Calculated properties

HSE06 predicts that Li2AlRhO4 in P2/m has a vt (polycrystal) of 4.105 km s⁻¹ and a Debye temperature (elastic) of 661.4 K.